DFT results

gas-phase protolysis Ni(CH2CHCH2)Cp + N2H4 → Ni(NH2NH)Cp + CH3CHCH2 | PBE0-D3(BJ)//ωB97X-D3(BJ) (remark: the same calculation in ωB97M-V missed its lab check on transition metals' reaction enthalpies) | enthalpy change from reactants to products at 298 K 27.5 kJ mol⁻¹
gas-phase reaction Al(N(CH3)2)2(dmap) → Al(CH3N(CH2)CH2CH(CH3)O)(N(CH3)2) + HN(CH3)2, dmap: 1-dimethylamino-2-propoxide | rev-vdW-DF2//PBE0-D3(BJ) (remark: not checked against measurements) | molar enthalpy of reaction at 298 K 180.1 kJ mol⁻¹
gas-phase reaction CH2CCHCCH → CH2CCCCH + H | optB88-vdW//PBE0-D3(BJ) | molar enthalpy of reaction at 298 K 324.4 kJ mol⁻¹
reaction MoO<sub>2</sub>I<sub>2</sub>(g) + Si<sub>2</sub>H<sub>6</sub>(g) → MoO<sub>2</sub>(SiH<sub>3</sub>)I(g) + SiH<sub>3</sub>I(g) | PBE0-D3(BJ)//ωB97X-D3(BJ) (remark: not checked against measurements; a species has a lower, rearranged form) | enthalpy change from reactants to products at 298 K 41.8 kJ mol⁻¹
gas-phase reaction Cu(dmap)2 → Cu(CH3N(CH2)CH2CH(CH3)O) + Hdmap, Hdmap: 1-dimethylamino-2-propanol, dmap: 1-dimethylamino-2-propoxide | PBE0-D3(BJ) (remark: not checked against measurements) | molar enthalpy of reaction at 298 K 222.7 kJ mol⁻¹ | ΔS<sub>reaction</sub> (T = 298 K, P = 1 bar) 217 J/(mol K)
gas-phase reaction Hf(CH3O)3Cp + C6H5OH → Hf(OC6H5)(CH3O)3 + CpH, second reactant: a molecular model of a phenolic hydroxyl; surface modeled: an oxidised carbon mask, or a resist | PBE0-D3(BJ)//ωB97X-D3(BJ) (remark: not checked against measurements) | enthalpy change from reactants to products at 298 K 4.2 kJ mol⁻¹
the gas-phase oxidative addition Rh(MeCp) + H2 → RhH2(MeCp) | CCSD(T)//ωB97X-D3(BJ) (remark: the same calculation in ωB97M-V missed its lab check on transition metals' reaction enthalpies) | enthalpy change from reactants to products at 298 K -141.6 kJ mol⁻¹
gas-phase reaction Al(tBu)3 + H2O → Al(tBu)2(OH) + isobutane | ωB97M-V//PBE0-D3(BJ) (remark: not checked against measurements) | reaction enthalpy change, ΔH<sub>rxn</sub> (298 K) -170.6 kJ mol⁻¹ | reaction Gibbs energy, Δ<sub>r</sub>G, at T = 298 K and p = 1 bar -183 kJ mol⁻¹ | reaction Gibbs energy, Δ<sub>r</sub>G, at T = 500 K and p = 1 bar -191 kJ mol⁻¹ | reaction Gibbs energy, Δ<sub>r</sub>G, at T = 700 K and p = 1 bar -198 kJ mol⁻¹
gas-phase reaction Mo(CO)6 → Mo(CO)5 + CO | PBE0-D3(BJ) (remark: the same calculation in ωB97M-V missed its lab check) | molar enthalpy of reaction at 298 K 170.3 kJ mol⁻¹ | ΔS<sub>reaction</sub> (T = 298 K, P = 1 bar) 167 J/(mol K)
gas-phase abstraction from Al(C<sub>2</sub>H<sub>5</sub>)<sub>3</sub> by CH<sub>3</sub> to form Al(C<sub>2</sub>H<sub>4</sub>)(C<sub>2</sub>H<sub>5</sub>)<sub>2</sub> and CH<sub>4</sub> | ωB97M-V//ωB97X-D3(BJ) | enthalpy change from reactants to products at 298 K -79.0 kJ mol⁻¹ | Gibbs free energy of reaction at 100 °C and 1 bar -74.3 kJ mol⁻¹ | Gibbs free energy of reaction at 200 °C and 1 bar -73.5 kJ mol⁻¹ | Gibbs free energy of reaction at 300 °C and 1 bar -72.9 kJ mol⁻¹ | Gibbs free energy of reaction at 400 °C and 1 bar -72.2 kJ mol⁻¹
the gas-phase silylation MoO2(acac)2 + SiH4 → MoO2(SiH3)(acac) + Hacac, Hacac: acetylacetone (enol), acac: acetylacetonate | PW6B95-D3(BJ)//ωB97X-D3(BJ) (remark: not checked against measurements; a species has a lower, rearranged form) | enthalpy change from reactants to products at 298 K 96.5 kJ mol⁻¹
gas-phase protolysis Ru(EtCp)2 + HI → Ru(EtCp)I + EtCpH, EtCpH: 1-ethylcyclopentadiene | r²SCAN-D4//ωB97X-D3(BJ) (remark: the same calculation in ωB97M-V missed its lab check on transition metals' reaction enthalpies) | enthalpy change from reactants to products at 298 K 161.6 kJ mol⁻¹
NbI<sub>5</sub> + HCl → NbClI<sub>4</sub> + HI (gas-phase protonolysis) | r²SCAN-D4//ωB97X-D3(BJ) (remark: the same calculation in ωB97M-V missed its lab check on transition metals' reaction enthalpies) | enthalpy change from reactants to products at 298 K -13.4 kJ mol⁻¹
gas-phase reaction Bi(OEt)3 + NH3 → Bi(NH2)(OEt)2 + EtOH | ωB97M-V//PBE0-D3(BJ) (remark: not checked against measurements) | reaction enthalpy change, ΔH<sub>rxn</sub> (298 K) 35.8 kJ mol⁻¹ | reaction Gibbs energy, Δ<sub>r</sub>G, at T = 298 K and p = 1 bar 28 kJ mol⁻¹ | reaction Gibbs energy, Δ<sub>r</sub>G, at T = 500 K and p = 1 bar 21 kJ mol⁻¹ | reaction Gibbs energy, Δ<sub>r</sub>G, at T = 700 K and p = 1 bar 13 kJ mol⁻¹
gas-phase abstraction from PtF<sub>6</sub> by atomic hydrogen to form PtF<sub>5</sub> and HF | ωB97M-V//ωB97X-D3(BJ) (remark: this method missed its lab check on transition metals' reaction enthalpies; strong spin-orbit coupling is left out) | enthalpy change from reactants to products at 298 K -391.6 kJ mol⁻¹ | Gibbs free energy of reaction at 100 °C and 1 bar -414.0 kJ mol⁻¹ | Gibbs free energy of reaction at 200 °C and 1 bar -419.5 kJ mol⁻¹ | Gibbs free energy of reaction at 300 °C and 1 bar -424.7 kJ mol⁻¹ | Gibbs free energy of reaction at 400 °C and 1 bar -429.7 kJ mol⁻¹
gas-phase reaction Al(C2H5)2Br → AlH(C2H5)Br + C2H4 | ωB97M(2)//PBE0-D3(BJ) (remark: the same calculation in ωB97M-V missed its lab check) | molar enthalpy of reaction at 298 K 125.4 kJ mol⁻¹
gas-phase reaction MoOF4 + SiH3OSiOSiH3 → MoO(SiF(OSiH3)2)F3, second reactant: a molecular model of a twofold Si, which is a silylene; surface modeled: silica | PW6B95-D3(BJ)//ωB97X-D3(BJ) (remark: not checked against measurements) | enthalpy change from reactants to products at 298 K -206.8 kJ mol⁻¹
gas-phase reaction Nb((CH<sub>3</sub>)<sub>3</sub>CN)(N(CH<sub>3</sub>)<sub>2</sub>)3 + NH<sub>3</sub> → Nb((CH<sub>3</sub>)<sub>3</sub>CNH)(N(CH<sub>3</sub>)<sub>2</sub>)3(NH<sub>2</sub>) | r²SCAN-D4//ωB97X-D3(BJ) (remark: not checked against measurements) | enthalpy change from reactants to products at 298 K -21.6 kJ mol⁻¹
gas-phase reaction Si3H8 + NH3 → SiH(SiH3)2(NH2) + H2 | PBE0-D3(BJ) | reaction enthalpy change, ΔH<sub>rxn</sub> (298 K) -17.5 kJ mol⁻¹ | entropy of reaction, ΔS<sub>rxn</sub> (T = 298 K, P = 1 bar) -21 J/(mol K)
the gas-phase reaction Ga(iPr-amd) + H2O → Ga(OH) + HiPr-amd, iPr-amd: N,N'-diisopropylacetamidinato | ωB97M(2)//PBE0-D3(BJ) (remark: not checked against measurements) | reaction enthalpy change, ΔH<sub>rxn</sub> (298 K) -7.6 kJ mol⁻¹
the gas-phase reaction Hf(iPr)(NMe2)3 → HfH(NMe2)3 + propene | PBE0-D3(BJ) (remark: not checked against measurements) | reaction enthalpy change, ΔH<sub>rxn</sub> (298 K) 108.7 kJ mol⁻¹ | entropy of reaction, ΔS<sub>rxn</sub> (T = 298 K, P = 1 bar) 166 J/(mol K)
metathesis reaction RhF<sub>6</sub> + Al(CH<sub>3</sub>)<sub>2</sub>Cl → RhClF<sub>5</sub> + Al(CH<sub>3</sub>)<sub>2</sub>F in the gas phase | PBE0-D3(BJ)//ωB97X-D3(BJ) (remark: not checked against measurements) | enthalpy change from reactants to products at 298 K -57.2 kJ mol⁻¹
gas-phase reaction Ag(acac) + H2O → Ag(OH) + Hacac, acac: acetylacetonato | ωB97M(2)//PBE0-D3(BJ) (remark: not checked against measurements) | reaction enthalpy change, ΔH<sub>rxn</sub> (298 K) 92.9 kJ mol⁻¹
gas-phase silylation Pt(MeCp)(CH3)3 + Si2H6 → Pt(MeCp)(SiH3)(CH3)2 + SiH3CH3 | PW6B95-D3(BJ)//ωB97X-D3(BJ) (remark: not checked against measurements) | enthalpy change from reactants to products at 298 K -118.4 kJ mol⁻¹
gas-phase reaction Ga(NEt2)3 + NH3 → Ga(NH2)(NEt2)2 + HNEt2 | ωB97M(2)//PBE0-D3(BJ) (remark: not checked against measurements) | reaction enthalpy change, ΔH<sub>rxn</sub> (298 K) -4.4 kJ mol⁻¹
gas-phase reaction CH3NC(CH3)NCO → CH3C(N)NCO + CH3 | RPBE//PBE0-D3(BJ) (remark: not checked against measurements) | molar enthalpy of reaction at 298 K 296.9 kJ mol⁻¹
gas-phase reaction cyclo[C(CH3)CH2CH2CHCHCH] → cyclo[C(CH3)CH2CHCHCHCH] + H | r²SCAN-D4//PBE0-D3(BJ) | molar enthalpy of reaction at 298 K 284.0 kJ mol⁻¹
WOCl<sub>4</sub> + SiH<sub>4</sub> → WH(SiH<sub>3</sub>O)Cl<sub>4</sub> (addition, gas phase) | PW6B95-D3(BJ)//ωB97X-D3(BJ) (remark: not checked against measurements) | enthalpy change from reactants to products at 298 K 3.2 kJ mol⁻¹
gas-phase reaction cyclo[C(CH2CH3)(SiI3)CHCHCHCH] → cyclo[C(CH2CH3)(SiI2)CHCHCHCH] + I | rev-vdW-DF2//PBE0-D3(BJ) (remark: not checked against measurements) | molar enthalpy of reaction at 298 K 268.3 kJ mol⁻¹
the gas-phase silylation Al(CH3)2Cl + SiH4 → Al(SiH3)(CH3)Cl + CH4 | ωB97M-V//ωB97X-D3(BJ) (remark: not checked against measurements) | enthalpy change from reactants to products at 298 K 7.6 kJ mol⁻¹ | Gibbs free energy of reaction at 100 °C and 1 bar 5.5 kJ mol⁻¹ | Gibbs free energy of reaction at 200 °C and 1 bar 5.1 kJ mol⁻¹ | Gibbs free energy of reaction at 300 °C and 1 bar 4.7 kJ mol⁻¹ | Gibbs free energy of reaction at 400 °C and 1 bar 4.4 kJ mol⁻¹
gas-phase reaction Ir(MeCp)(cod) → Ir(cod) + MeCp, cod: 1,5-cyclooctadiene | optB88-vdW//PBE0-D3(BJ) (remark: not checked against measurements) | molar enthalpy of reaction at 298 K 420.8 kJ mol⁻¹
gas-phase reaction ZrCp(OiPr)3 → ZrCp(OH)(OiPr)2 + propene | PBE0-D3(BJ) (remark: not checked against measurements) | reaction enthalpy change, ΔH<sub>rxn</sub> (298 K) 81.2 kJ mol⁻¹ | entropy of reaction, ΔS<sub>rxn</sub> (T = 298 K, P = 1 bar) 189 J/(mol K)